{"formula": "rhombohedral Sc4Ir2Mg", "sg": "No. 166", "xc": "PET-OMAD-S (machine-learned potential)", "volume per atom [Å³ per atom]": 19.2}
{"formula": "Ta4VPd", "sg": "Amm2", "case": "+2% uniaxial strain along [100]", "xc": "DFT-r2SCAN", "volume per atom [Å³ per atom]": 16.8}
{"formula": "tetragonal Sc4Pt3Zn", "sg": "No. 123", "case": "biaxially strained by -0.8% in the (001) plane", "xc": "DFT-PBEsol", "remark": "doubtful", "strain energy Es [meV per atom]": 1.395}
{"formula": "CsRbSb2O5", "sg": "P1", "xc": "MS-PBEl", "remark": "doubtful", "electron effective mass [m0]": 1.90}
{"formula": "NaAlGeSe4", "sg": "I-4", "case": "on the lattice of AgAlGeSe4", "xc": "DFT-HSE06", "computed band gap [eV]": 2.92}
{"formula": "tetragonal IrAl8", "sg": "No. 139", "xc": "HISS", "volume per atom [Å³ per atom]": 15.2}
{"formula": "2H-niobium disulfide", "sg": "No. 194", "case": "biaxially strained by +1.5% in the (0001) plane", "xc": "r²SCAN+D3(BJ)", "volume per atom [Å³ per atom]": 19.5}
{"formula": "tetragonal Au2MnGeSe4", "sg": "No. 121", "xc": "DFT-r2SCAN", "density ρ [g cm⁻³]": 6.901, "mean distance to the closest neighbouring atom [Å]": 2.476, "cell length a [Å]": 5.821, "lattice constant c [Å]": 11.89, "average distance from the Au site to its 4 nearest neighbors [Å]": 2.593}
{"formula": "tetragonal Ba3CaS4", "sg": "No. 123", "xc": "DFT-HSE06", "computed direct band gap [eV]": 3.067, "GH [GPa]": 27.61, "isotropic Young's modulus in the Voigt–Reuss–Hill (VRH) scheme [GPa]": 69.06, "c11 [GPa]": 80.55, "c12 [GPa]": 38.65, "c13 [GPa]": 19.13}
{"formula": "CdBAsO5", "sg": "P3121", "case": "on the lattice of CaBAsO5", "xc": "SCAN+rVV10", "computed band gap [eV]": 1.80}
{"formula": "hexagonal Na3Al3Ga2N6", "sg": "No. 174", "xc": "SevenNet-l3i5 (machine-learned potential)", "remark": "without LO-TO splitting", "highest-frequency Γ mode without LO–TO splitting [cm⁻¹]": 661}
{"formula": "CaTiIrAl", "sg": "P4/nmm", "case": "-1% biaxial strain in the (110) plane", "xc": "SCAN+rVV10", "remark": "doubtful: the average over energy may be far from the value at the Fermi level itself, and can even change the other way", "density of electronic states g(E) within roughly 0.2 eV on either side of the Fermi level [states/eV per atom]": 0.292}
{"formula": "orthorhombic WCoNi6", "sg": "No. 69", "xc": "DFT-PBEsol", "volume per atom [Å³ per atom]": 10.9}
{"formula": "RuAgF6", "sg": "P-31c", "case": "at 20 GPa", "xc": "LMBJ", "highest spin moment of any atom [μB]": 2.109}
{"formula": "orthorhombic perovskite barium titanate", "case": "[010], [100] shear strain component = +4.5%", "measured": "BaTiO3 (P4mm): electron mass = 6.5 m_e (n-type)", "xc": "DFT-PBEsol", "electron effective mass [m0]": 0.71}
{"formula": "tetragonal Y4AuZn", "sg": "No. 123", "case": "biaxially strained by +2.4% in the (001) plane", "xc": "WC", "density of electronic states g(E) within roughly 0.2 eV on either side of the Fermi level [states/eV per atom]": 1.488}
{"formula": "Hf2SnS5Te", "sg": "P3m1", "xc": "DFT (LDA)", "remark": "doubtful: it includes the strain energy of another functional's geometry", "ΔEf [eV/atom]": -1.15}
{"formula": "monoclinic Pb2Mn2STe3", "sg": "No. 12", "xc": "DFT-r2SCAN", "remark": "not the ground state", "volume per atom [Å³ per atom]": 27.7}
{"formula": "tetragonal LiCa2RuO6", "sg": "No. 87", "case": "uniaxially strained by +0.8% along [110]", "xc": "DFT-r2SCAN", "density of electronic states g(E) within roughly 0.2 eV on either side of the Fermi level [states/eV per atom]": 0.318, "electron spin polarization in an energy window around EF [%]": 98.30, "highest spin moment of any atom [μB]": 0.628, "strain energy Es [meV per atom]": 0.249, "axial stress under uniaxial loading (tensile positive) [GPa]": 0.904}
{"formula": "tetragonal LuAuP2", "sg": "No. 129", "xc": "DFT-HSE06", "density of electronic states g(E) within roughly 0.2 eV on either side of the Fermi level [states/eV per atom]": 0.190}
{"formula": "cubic silver tetracyanoborate", "sg": "No. 215", "case": "uniaxially strained by -1.6% along [001]", "xc": "DFT-HSE06", "electron effective mass [m0]": 2.38}
{"formula": "tetragonal Ni2CuGa", "sg": "No. 123", "xc": "WC", "remark": "doubtful", "average vF [10⁵ m/s]": 3.803}
{"formula": "tetragonal MgZrPd2", "sg": "No. 123", "xc": "WC", "ΔEf [eV/atom]": -0.67}
{"formula": "hcp iron", "sg": "No. 194", "case": "[11-20], [1-100] shear strain component = +3.6%", "xc": "r²SCAN+rVV10", "density of electronic states g(E) within roughly 0.2 eV on either side of the Fermi level [states/eV per atom]": 1.160, "average vF [10⁵ m/s]": 3.714, "strain energy Es [meV per atom]": 8.157, "tangential stress [GPa]": 7.274}